Computed values

ωB97M-V//ωB97X-D3(BJ) gives the gas-phase dissociative ionization e⁻ + PbMe → Pb + CH3⁺ + 2 e⁻ (remark: not checked against measurements; an atom's spin-orbit lowering may be too small) a thermochemical threshold energy at 0 K of 11.36 eV.
RPBE at r²SCAN's lattice gives a defect pair of substitutional C on the O site and substitutional C on the O site in alpha-quartz silicon(IV) oxide (space group P3₂21) (charge -1, C1 symmetry, local vibrational mode: the 2nd highest of 2, shared by the defect's C and C, in a phonon gap) (remark: its lab check passed, but had no case like this) a harmonic wavenumber of 932 cm-1.
r²SCAN ΔSCF on r²SCAN+rVV10 geometries predicts that an O atom (in ClMoO2; bonded to Mo; one of 2 alike) of the adsorbed product of the step Si-H* + MoO2Cl2 → Si-MoO2Cl* + HCl on Si(110) with a full monolayer of H, one bound to each top Si atom (areal coverage of 0.80 per square nanometer) (remark: not checked against measurements; the product may have lower forms; less sure, as electrons probably drifted into a level that the hole pulls down) has a core-level O 1s binding-energy shift (relative to O bonded to Mo in gaseous MoO2Cl2) of -3.04 eV and a final-state (screening) part of the O 1s shift (relative to O bonded to Mo in gaseous MoO2Cl2) of -2.28 eV.
one-shot HSE06 on r²SCAN+rVV10 orbitals and geometries predicts that a free-standing (001) film of 4 cation layers cut from brookite (Pbca) TiO2 (indexed on a 9.2 × 5.4 × 5.1 Å cell, bare) (remark: not checked against measurements; one-shot gaps come out too wide in this compound; the k-mesh can miss a band edge) has an electron affinity (from the bulk band edge, mean of both faces) of 3.88 eV.
HSE06 ΔSCF on r²SCAN geometries gives a Ga atom (neighbours O at 1.82, 1.83, 1.87 and 1.89 Å; nearest metal In at 3.01 Å; 2.6 Å from the defect) at interstitial H (charge +1; as a hydroxyl; nearest metals Zn at 2.4 Å, Zn at 2.5 Å, Zn at 2.6 Å, Ga at 2.6 Å and In at 2.6 Å) in a-InGaZnO₄ model prepared by cooling at 270 K/ps (remark: not checked against measurements; a learned potential made the glass; without the cell's charged background, about 0.2 eV higher per unit of positive charge) a core-level Ga 2p binding-energy shift (relative to its element's mean in the defect-free film) of -0.12 eV.
RPBE-D3//r²SCAN+rVV10 gives MeOH adsorbed on Si0.5Ge0.5(100), with OH on each dimer's Si and H on its Ge, on alternate sides of the row (non-dissociative adsorption, θ = 0.82 nm⁻²) (remark: not checked against measurements; one random arrangement of the alloy) an adsorption energy (negative if bound) of -0.61 eV.
DLPNO-CCSD(T)/CBS//B3LYP-D4 plus ωB97M-V/SMD solvation predicts that the silicon nitride wet-etch step in which aqueous H₃O⁺ breaks the Si-N bond of the model cluster Si(NH₂)₂(OH)-NHSiH₃ by acid hydrolysis (extra explicit waters: 3, etchant: 1 M, mechanism: associative) (remark: this method missed its lab check; the change with temperature is unreliable; probably overstates the barrier, as another protonated group would leave first; ωB97M-V's Si-N barriers are far below those from measured etch rates) has a log10 of the Eyring rate per bond in s⁻¹ (80 °C, 1 mol/L of etchant) of 2.4 and a log10 of the Eyring rate per bond in s⁻¹ (160 °C, 1 mol/L of etchant) of 4.1.
r²SCAN+rVV10 predicts that a 3-atom Pd cluster on Ru(0001), with a full layer of H in fcc hollows (most stable structure found, including reactions with the surface) (remark: it reacts with the surface, and a lower structure may well be missing) has a shortest Pd-Pd distance within the cluster of 2.70 Å, a shortest distance to a surface H atom of 1.86 Å, a net Bader charge on the cluster of 0.12 e, a net Hirshfeld spin moment on the cluster of 0.0 μB and an adhesion energy against the free cluster frozen in this shape (positive if bound) of 8.02 eV.
r²SCAN ΔSCF predicts that an O atom (neighbours Ga at 1.85 Å (which has 4 O), Ga at 1.92 Å (5 O), Zn at 1.99 Å (4 O)) in amorphous In-Ga-Zn-O (In:Ga:Zn = 2:1:2) (pristine structure from quench run 3) (remark: not checked against measurements; a learned potential made the glass) has a core-level O 1s binding-energy shift (relative to its element's mean in the defect-free film) of 0.01 eV.
LDA predicts that wurtzite GaN with a Sc cation site fraction of 25% and every dopant column along c fully occupied (Ga₃₆Sc₁₂N₄₈ supercell, cell shape and volume relaxed to zero stress) (remark: not checked against measurements) has an electromechanical coupling kt² of 6.2 %.
HSE06 predicts that Cl at a substitutional site in diamond-cubic germanium (space group Fd3̄m) (remark: an unsure finite-size correction; spin-orbit coupling matters here, and is left out; a charge may not be stable; this method missed its lab check) has a transition level above valence band (+1/0) of 0.28 eV and a transition level below conduction band (+1/0) of 0.47 eV.
RPBE on rescaled r²SCAN geometries predicts that a free-standing 3.06 nm thick (001) film of NiSi (space group Pnma) (44 atomic layers, both faces Si-terminated and cut 0.59 Å above the next Ni layer, 300 K, current along [100]) (remark: not checked against measurements; a slightly lower magnetic state may exist) has a ballistic conductance per width (Fermi level shifted by -0.2 eV) of 18.9 G₀/nm, a ballistic conductance per width (Fermi level shifted by -0.1 eV) of 20.3 G₀/nm, a ballistic conductance per width (Fermi level shifted by +0.1 eV) of 21.8 G₀/nm and a ballistic conductance per width (Fermi level shifted by +0.2 eV) of 24.4 G₀/nm.
RPBE//rev-vdW-DF2 predicts that the reaction Cu(acac)* + O* → Cu(CH3C(O)CHC(CH2)O)* + OH* on Cu(111) (acac: acetylacetonate) (remark: this method puts whole depositions too far uphill) has a reaction energy (each species adsorbed separately) of 0.77 eV.
scalar-relativistic r²SCAN predicts that an isolated Cl⁰–Zr⁰ atom pair (spin-polarized (unrestricted), lowest state found) has an expectation value of S² (0.25 Å apart) of 0.79, an expectation value of S² (0.3 Å apart) of 3.75, an expectation value of S² (0.35 Å apart) of 0.79, an expectation value of S² (0.4 Å apart) of 0.75, an expectation value of S² (0.45 Å apart) of 0.75 and an expectation value of S² (0.5 Å apart) of 0.75.
transition-state theory on rev-vdW-DF2//r²SCAN+rVV10 gives the reaction MoO2Cl2 → MoO2Cl* + Cl* at a full inhibitor layer of benzotriazole (bound by benzotriazole → C6H4N3* + ½ H2; 5.0 per nm²) on clean TiN(100) (1.78 nm² surface unit cell, gas-phase pressure of 10 Pa) (remark: not checked against measurements; its electronic state is in doubt; the product can fall back, so it assumes a further step that takes 1 s; with estimated vibrations) a log10 of the net rate per site in s⁻¹, ignoring competing reactions (250 °C) of -27.8, a log10 of the net rate per site in s⁻¹, ignoring competing reactions (400 °C) of -22.2 and a log10 of the net rate per site in s⁻¹, ignoring competing reactions (550 °C) of -20.2.
PBEsol on r²SCAN geometries gives Cu impurity in Ta₄N₃ (space group I4/mmm) (ordered compound, chemical-potential bounds set by the pure elements or by vacancy formation energy reaching zero, other compounds ignored) (remark: the same calculation in r2SCAN missed its lab check) an equilibrium activation energy of diffusion by Ta vacancies, from its most stable site (Ta-rich) of 4.83 eV and an equilibrium activation energy of diffusion by Ta vacancies, from its most stable site (N-rich) of 3.83 eV.
B2GP-PLYP-D3(BJ)//ωB97X-D3(BJ) predicts that the gas-phase dissociative ionization e⁻ + Mo(CO)(N2) → Mo(CO)⁺ + N2 + 2 e⁻ (remark: not checked against measurements; a ground state's spin is unsure) has a thermochemical threshold energy at 0 K of 7.05 eV.
LAK on r²SCAN geometries predicts that an O atom (bonded to 2 Ga and 1 Zn at 1.79 to 2.00 Å) in amorphous In-Ga-Zn-O (In:Ga:Zn = 2:1:1) (pristine structure from quench run 7) (remark: such values missed their lab check; a learned potential made the glass) has a quadrupole coupling C_Q of ¹⁷O of 3.42 MHz.
scalar-relativistic MP2 gives a free pair of neutral lithium atoms (head-on approach along the lowest potential curve found, at the stated c.m. energy) (remark: not checked against measurements) a distance of closest approach (at 1 eV) of 1.675 Å, a distance of closest approach (at 30 eV) of 0.595 Å, a distance of closest approach (at 100 eV) of 0.3668 Å, a distance of closest approach (at 300 eV) of 0.1965 Å and a distance of closest approach (at 1000 eV) of 0.0860 Å.
r²SCAN+rVV10 gives atomic O adsorbed on hydroxylated tetragonal SrTiO3(001), SrO-ended, with 3.3 OH that bridge two Sr and 3.3 lattice OH per nm² (coverage 0.83 per nm²) (remark: the real surface's reconstruction is left out; the surface is metastable, as it has a lower form; a bond of the surface opens) a deformation energy of the surface of 0.77 eV, an interaction energy of the deformed adsorbate and surface of -3.39 eV, a nonlocal dispersion term of the adsorption energy of -0.08 eV, a zero-point energy change on adsorption of 0.07 eV and a highest harmonic wavenumber of the adsorbate of 900 cm-1.
r²SCAN+rVV10 gives the 180° wall between polar domains on the (101̄0) plane of wurtzite Al₀.₈₃₃Y₀.₁₆₇N (IDB*-type inversion domain wall (zigzag), one random occupation of a 216-site cell) (remark: not checked against measurements) a wall energy of 187 mJ/m² and a mean barrier for the wall to move one step, held flat of 491 mJ/m².
LC-ωPBE-D3(BJ)/SMD//B3LYP-D4 gives the aqueous cleavage of the In-O bond of In(OH)2(H2O)-OZn(OH)(H2O)2 (a cluster model of an oxide of In, Ga, Zn or Sn, such as IGZO or ITO) by F⁻ (3 further explicit waters, etchant at 1 mol/L, a path on which the metal first binds the new group) (remark: this method missed its lab check; the change with temperature is unreliable; the metal has fewer neighbors than in many solids, so may react far more easily than its film; the metal may hold too few waters; ωB97M-V's barriers on metals are below measured ones; forms with a further bridge, which can be much lower, were left out) a log10 of the Eyring rate per bond in s⁻¹ (80 °C, 1 mol/L of etchant) of 5.1.
transition-state theory on PBEsol gives a single Ru adatom on Mo(100) (remark: the same calculation in r2SCAN+rVV10 missed its lab check on barriers; a lower route may have been missed; a lower site may have been missed) a rate per path of hopping in the easiest direction (25 °C) of 7.9e-11 s⁻¹, a rate per path of hopping in the easiest direction (100 °C) of 2.5e-06 s⁻¹, a rate per path of hopping in the easiest direction (250 °C) of 0.34 s⁻¹ and a rate per path of hopping in the easiest direction (400 °C) of 230 s⁻¹.
ωB97X-D3(BJ) gives the exit-channel complex of the gas-phase MoCl₄ + Zn(C₂H₅)₂ → Mo(C₂H₅)Cl₃ + Zn(C₂H₅)Cl ligand exchange (S = 1) a Zn-Cl distance (bond that the reaction forms) of 2.31 Å and a Zn-Cl Mayer bond order (bond that the reaction forms) of 0.54.